Calculated properties

Compound, System, Method, Remark, Result
"substitutionally Ce-doped Zn2SnO4 (P4122) (12.5% of Zn sites, 3.1×10²¹ cm⁻³)", "periodic array of neutral dopants, site beside 4 O, at the undoped r2SCAN lattice, no spin-orbit coupling", TASK on r2SCAN geometries, the same calculation in HSE06 missed its lab check, computed bandgap shift of the undoped host with the same number of added electrons and a uniform compensating background -0.104 eV; blue shift of the absorption edge of the undoped host at the same electron concentration in jellium 1.738 eV; electron optical mass in the jellium-doped pure host at equal carrier density 0.605 m_e; unscreened plasma frequency of the undoped host with the same number of electrons in a jellium background 2.65 eV
"orthorhombic MgZnO2 (Pmc2₁) doped with Mo at 3.12% of the Zn sites, i.e. 6.6×10²⁰ Mo per cm³", "ordered alloy, periodic array of neutral dopants, at the undoped r2SCAN lattice, site symmetry 1, no spin-orbit coupling", LAK on r2SCAN geometries, "the same calculation in HSE06 missed its lab check; another form is close in energy, and other methods may prefer it", computed bandgap shift of the undoped host with the same number of added electrons and a uniform compensating background -0.004 eV; blue shift of the absorption edge of the undoped host at the same electron concentration in jellium 0.742 eV; electron optical mass in the jellium-doped pure host at equal carrier density 0.440 m_e; unscreened plasma frequency of the undoped host with the same number of electrons in a jellium background 1.44 eV
"I-substituted CdTe (F-43m, 3.12% I occupancy on the Te site, 4.5×10²⁰ cm⁻³)", "periodic array of neutral dopants, at the undoped r2SCAN+rVV10 lattice, no spin-orbit coupling", r²SCAN, the same calculation in HSE06 missed its lab check, computed bandgap shift of the undoped host with the same number of added electrons and a uniform compensating background -0.011 eV
"N-substituted ZnTe (F-43m, 1.56% N occupancy on the Te site, 2.8×10²⁰ cm⁻³)", "periodic array of neutral dopants, at the undoped r2SCAN+rVV10 lattice, no spin-orbit coupling", LAK on r2SCAN geometries, the same calculation in HSE06 missed its lab check, "computed bandgap shift of the undoped host with the same number of holes and a uniform compensating background 0.001 eV; upward shift of the absorption onset energy (pristine host, same hole density, uniform neutralising background) 0.193 eV; conductivity effective mass of the undoped host with an equal hole concentration in jellium 0.518 m_e; ħω_p (unscreened, undoped host with jellium background, equal hole density) 0.860 eV"
In2O3 (Ia-3) with Zr on 1.56% of the In sites (4.8×10²⁰ cm⁻³), "periodic array of neutral dopants, site beside 6 O, at the undoped r2SCAN lattice, site symmetry 2, no spin-orbit coupling", r²SCAN, "the same calculation in HSE06 missed its lab check; another form is close in energy, and other methods may prefer it", computed bandgap shift of the undoped host with the same number of added electrons and a uniform compensating background -0.009 eV; blue shift of the absorption edge of the undoped host at the same electron concentration in jellium 0.846 eV; electron optical mass in the jellium-doped pure host at equal carrier density 0.329 m_e; unscreened plasma frequency of the undoped host with the same number of electrons in a jellium background 1.41 eV
molybdenum-doped Zn2SnO4 (P4122) with Mo substituting on 3.12% of Zn sites (7.7×10²⁰ cm⁻³), "periodic array of neutral dopants, site beside 6 O, at the undoped r2SCAN lattice, no spin-orbit coupling", LAK on r2SCAN geometries, the same calculation in HSE06 missed its lab check, computed bandgap shift of the undoped host with the same number of added electrons and a uniform compensating background -0.004 eV; blue shift of the absorption edge of the undoped host at the same electron concentration in jellium 0.940 eV; electron optical mass in the jellium-doped pure host at equal carrier density 0.399 m_e; unscreened plasma frequency of the undoped host with the same number of electrons in a jellium background 1.63 eV
cubic diamond (Fd-3m) with 1.56% substitution of C by As (dopant density 2.8×10²¹ cm⁻³), "periodic array of neutral dopants, at the undoped r2SCAN lattice, no spin-orbit coupling", r²SCAN, the same calculation in HSE06 missed its lab check, computed bandgap shift of the undoped host with the same number of added electrons and a uniform compensating background -0.014 eV; electron optical mass in the jellium-doped pure host at equal carrier density 0.430 m_e; unscreened plasma frequency of the undoped host with the same number of electrons in a jellium background 2.98 eV
"silicon-doped Ga2O3 in the α (R-3c) phase (Si on 6.25% of Ga sites, 2.6×10²¹ Si atoms per cm³)", "periodic array of neutral dopants, at the undoped r2SCAN lattice, no spin-orbit coupling", HSE06 on r2SCAN geometries, this method missed its lab check, computed bandgap shift of the undoped host with the same number of added electrons and a uniform compensating background -0.249 eV; electron optical mass in the jellium-doped pure host at equal carrier density 0.492 m_e; unscreened plasma frequency of the undoped host with the same number of electrons in a jellium background 2.70 eV